DFT results

formula, system, theory, remark, surface-normal component of the infrared intensity per cell [km/mol]
amorphous SiO2 slab bearing 4.1 OH per square nanometer of surface, "band of the symmetric N-C stretch of CH3 bonded to N (2 modes per cell) at the reacting site before the step O-H* + O-Hf(C5H5)(NMe2)2* → (O)2Hf(C5H5)(NMe2)* + HNMe2 (earlier: HfCp(NMe2)3 binds at O-H and loses NMe2 as HNMe2), 1.5 nm² surface cell", r2SCAN+rVV10, "not checked against measurements; one small patch, and a learned potential made the glass", 30